Computed values

Crystal & Symmetry & Theory & Result \\
\hline
CdTiN2 & Pna21 & DFT-r2SCAN & density ρ 5.576 g/cm^3; ⟨d_NN⟩ 2.006 Å; lattice parameter a 5.864 Å; b-axis length 6.930 Å; c-axis lattice parameter 5.519 Å; mean bond length between the Cd site and its 4 nearest neighbours 2.279 Å \\
PtF2 & Pa-3 & DFT-r2SCAN & density ρ 9.888 g/cm^3; ⟨d_NN⟩ 2.201 Å; lattice parameter a 5.390 Å; mean bond length between the Pt site and its 6 nearest neighbours 2.201 Å \\
Ba2CoZnSe6 & Fm-3m, #225 & DFT-r2SCAN & density ρ 5.885 g/cm^3; ⟨d_NN⟩ 2.649 Å; lattice parameter a 9.950 Å; mean bond length between the Co site and its 6 nearest neighbours 2.414 Å \\
Ca8Ni3Pb & Pm, #6 & DFT-r2SCAN & density ρ 3.120 g/cm^3; ⟨d_NN⟩ 2.818 Å; lattice parameter a 6.259 Å; b-axis length 3.943 Å; c-axis lattice parameter 15.18 Å; conventional unit cell angle β 91.46 ° \\
SrCd2YTe4 & Cmmm, #65 & DFT-r2SCAN & density ρ 5.939 g/cm^3; ⟨d_NN⟩ 3.120 Å \\
Pb2MgSTeSe & Cm, #8 & DFT-PBEsol & density ρ 7.030 g/cm^3; ⟨d_NN⟩ 2.847 Å; lattice parameter a 21.87 Å; b-axis length 4.142 Å; c-axis lattice parameter 7.481 Å; conventional unit cell angle β 109.2 ° \\
Y3Pt2Ag3 & P-62m, #189 & DFT-r2SCAN & density ρ 9.312 g/cm^3; ⟨d_NN⟩ 2.888 Å; lattice parameter a 7.399 Å; c-axis lattice parameter 3.688 Å; mean bond length between the Ag site and its 12 nearest neighbours 3.204 Å \\
SrAuBi & R3m, #160 & DFT-r2SCAN & density ρ 8.819 g/cm^3; ⟨d_NN⟩ 2.952 Å; lattice parameter a 4.851 Å; c-axis lattice parameter 27.37 Å; minimum distance from Au to any other atom 2.822 Å \\
TlVS2O8 & C2/m, #12 & DFT-r2SCAN & density ρ 4.282 g/cm^3; ⟨d_NN⟩ 1.637 Å; lattice parameter a 8.255 Å; b-axis length 5.167 Å; c-axis lattice parameter 8.164 Å; conventional unit cell angle β 94.76 ° \\
Zr2TiWS8 & P-3m1, #164 & r2SCAN+D3(BJ) & density ρ 4.535 g/cm^3; ⟨d_NN⟩ 2.489 Å; lattice parameter a 3.503 Å; c-axis lattice parameter 23.11 Å; mean bond length between the W site and its 6 nearest neighbours 2.461 Å \\
Pd8Ag & I4/mmm, #139 & DFT-PBEsol & density ρ 11.89 g/cm^3; ⟨d_NN⟩ 2.684 Å; lattice parameter a 9.725 Å; c-axis lattice parameter 2.833 Å; mean bond length between the Pd site and its 10 nearest neighbours 2.721 Å \\
Sn2ZrO4 & P42/mbc, #135 & DFT-HSE06 & density ρ 5.332 g/cm^3; ⟨d_NN⟩ 2.109 Å; lattice parameter a 8.794 Å; c-axis lattice parameter 6.325 Å; mean bond length between the Zr site and its 6 nearest neighbours 2.101 Å \\